DFT results

compound & system & functional & remark & isotropic hfcc a(³¹P) [MHz] & axial hyperfine parameter b of phosphorus-31 (with A∥ = a + 2b) [MHz] \\
\hline
GaP & Sb replacing Ga, charge -1, spin 1/2, about C3v symmetry, nucleus: P with 4 Ga at 2.34 to 2.36 Å, 5.51 Å from the atom with the most spin, mean of 3 alike & r2SCAN on HSE06 geometries & the isotropic part lacks core polarization & 51.1 & 2.58 \\